DFT results

## amorphous InGaZnO4 of low density (5.53 g/cm³), O atom (bonded to 1 Ga and 3 Zn; 3.79 Å from the defect) at interstitial H (charge -1; as a hydroxyl; nearest metals In at 2.5 Å, Ga at 2.5 Å, Ga at 2.6 Å, Zn at 2.6 Å and In at 3.1 Å)
LAK on r2SCAN geometries results
remark: such values missed their lab check; a learned potential made the glass; metals trap two of the electrons, and in HSE06 such forms are almost never as stable as charge +1; includes a lasting rearrangement of the glass
¹⁷O QCC (C_Q): 1.59 MHz